Simulation summary

| Compound | Case | Functional | Remark | Reaction enthalpy at 298 K [eV] |
|---|---|---|---|---|
| reaction Zn(C2H5)2(g) + MoO2Br2(g) → Mo(s) + ZnBr2(g) + C2H6(g) + 2 CO(g) + 2 H2(g) | - | ωB97M(2) with measured sublimation enthalpies | the same calculation in ωB97M-V missed its lab check | 0.21 |
| reaction 3 Ir(Me-amd)(CO)2(g) + 5 SiH4(g) → Ir3Si5(s) + 3 CH3CHNCH3(g) + 3 HCN(g) + 6 CO(g) + 23/2 H2(g) | Me-amd: N,N'-dimethylacetamidinate | ωB97M(2) with measured sublimation enthalpies and rev-vdW-DF2's formation energy of the solid | the same calculation in ωB97M-V missed its lab check | 2.36 |
| reaction NiCp2(g) + 3 SiH2I2(g) → NiSi2(s) + 2 CpH(g) + SiI2(g) + 4 HI(g) | - | ωB97M(2) with measured sublimation enthalpies and rev-vdW-DF2's formation energy of the solid | the same calculation in ωB97M-V missed its lab check | 2.83 |
| reaction IrH(PF3)4(g) + 23/2 H2O(g) → Ir(s) + 23/4 O2(g) + 4 PH3(g) + 12 HF(g) | - | ωB97M-V with measured sublimation enthalpies | this method missed its lab check | 36.89 |
| reaction 2 Ni(Me-amd)2(g) + SiH3Cl(g) → Ni2Si(s) + 3 HMe-amd(g) + CH3NCCH2(g) + HCN(g) + H2(g) + HCl(g) | HMe-amd: N,N'-dimethylacetamidine, Me-amd: N,N'-dimethylacetamidinate | ωB97M-V with measured sublimation enthalpies and rev-vdW-DF2's formation energy of the solid | this method missed its lab check | -0.83 |
| reaction Ru(acac)3(g) + 9 H2O(g) → Ru(s) + 15 CO(g) + 39/2 H2(g) | acac: acetylacetonate | ωB97M-V with measured sublimation enthalpies | this method missed its lab check | 16.96 |
| reaction Mo(N(CH3)2)4(g) + 4 SiH2I2(g) → MoSi2(s) + 2 SiI4(g) + 4 CH3NCH2(g) + 6 H2(g) | - | ωB97M-V with measured sublimation enthalpies and rev-vdW-DF2's formation energy of the solid | this method missed its lab check | 0.29 |
| reaction Nb(N(CH3)2)5(g) + 2 SiCl4(g) + 3/2 H2(g) → NbSi2(s) + 5 HCN(g) + 5 CH4(g) + 8 HCl(g) | - | ωB97M(2) with measured sublimation enthalpies and rev-vdW-DF2's formation energy of the solid | the same calculation in ωB97M-V missed its lab check | 8.58 |